Simulation summary

substitutional N at the O site in amorphous InGaZnO₄ quenched at 3 K/ps, O site with Ga–O = 1.84 Å and In–O = 2.06, 2.12 Å before defect formation / r2SCAN meta-GGA (remark: a learned potential made the glass; not checked against measurements, and a related check on crystals missed; a single hole may be bound too weakly; one site in one model) / transition level below conduction band (+1/0) 0.94 eV / transition level below conduction band (0/-1) 0.56 eV / transition level above valence band (+1/0) 0.61 eV / transition level above valence band (0/-1) 0.99 eV